AlIn$_3$Sb$_4$ (aluminum indium antimonide) (Pm$\bar{3}$m); PET-OMat-S (machine-learned potential) (remark: doubtful: the cell and its end members may not have kept one structure); ΔH$_{mix}$ relative to InSb (Fm$\bar{3}$m) and AlSb (Fm$\bar{3}$m) 28.73 meV/atom